Calculated properties

Crystal	Space group	Functional	Result
Zn2Te3O8	C2/c	r2SCAN	Raman shift Δν̃ of the most intense peak 718 cm^-1; % of total integrated Raman intensity in the dominant peak 30; Raman scattering efficiency of the most intense mode 500 ×10⁻⁹ per cm per sr; Raman scattering efficiency integrated over the whole spectrum 1700 ×10⁻⁹ per cm per sr; isotropic average of the electronic dielectric tensor 4.06
Mg₂Ga₂Se₅	P3̄m1	r2SCAN+rVV10	Mg RMS displacement per axis at 298 K 0.118 Å; Ga RMS displacement per axis at 298 K 0.105 Å; Se RMS displacement per axis at 298 K 0.104 Å